Simulation summary

A C atom (bonded to 3 H and In; one of 2 alike) of intact adsorbed InMe3 on clean (010) face of orthorhombic NiSi (Pnma, shortest axis b) (0.89 nm⁻² coverage) was studied in PBEsol ΔSCF on r²SCAN+rVV10 geometries (remark: not checked against measurements; the thin slab distorts; the surface is metastable, as it has a lower form; partly dissociated, with a bond stretched by over 18%; at best metastable, as a reacted form is lower), where its shift in carbon 1s binding energy from that of carbon bonded to 3 H and In in trimethylindium vapour, on adding the work function of the surface without the adsorbate equals -1.35 eV.